A complex of a La-for-Al substitution and an Y-for-Al substitution in alpha-Al2O3 in R-3c, no. 167 (charge +2, spin 1, about C1 symmetry, nucleus: Al with 5 O at 1.78 to 2.01 Å, 2.28 Å from the atom with the most spin) was studied in r2SCAN on HSE06 geometries, where its ²⁷Al quadrupolar coupling constant equals 7.33 MHz and its Voronoi spin population of the atom equals -0.004 electrons.
Within r2SCAN on HSE06 geometries, a Cd-for-Al substitution in AlN (charge +1, spin 1, about C1 symmetry, nucleus: Al with 4 N at 1.88 to 1.89 Å, 3.81 Å from the atom with the most spin) is found to have a ²⁷Al quadrupolar coupling constant of -2.73 MHz and a Voronoi spin population of the atom of 0.003 electrons.